DFT results

compound	symmetry	case	functional	QTAIM charge of the Be atom with the defect in the 0 charge state [e]
MgZnSe2	P-4m2	Be on Mg's site, an ordered alloy	r2SCAN+rVV10	1.65